With r²SCAN, we obtain for Ag5V2O8 (P1) a shear modulus of elasticity of 11 GPa and an elastic modulus (E) of 32 GPa.

Calculations on interstitial O in rhombohedral Ca3SiO5 with r²SCAN yield a binding energy of a single interstitial O atom of -0.24 eV, a partial atomic volume of a single added O atom of 11.8 Å^3 and an O-induced change in net cell magnetic moment (one atom added) of 0.00 Bohr magnetons.